{"compound": "Cd3S2Te", "space_group": "P3m1", "system": "point defect Bi_Te, at a (0001) biaxial strain of -3% (ordered structure's axes), site fraction 1/4", "method": "r²SCAN", "remark": "doubtful: the moment doesn't fit the electron count, so bands are partly filled on this k-mesh", "net μ_spin per cell [μB]": 0.667, "maximum local spin moment [μB]": 0.206}
{"compound": "Al4N2PSb", "space_group": "Pm", "method": "r²SCAN", "average distance between P and its 4 nearest neighbours [Å]": 2.398, "average distance between Sb and its 4 nearest neighbours [Å]": 2.592}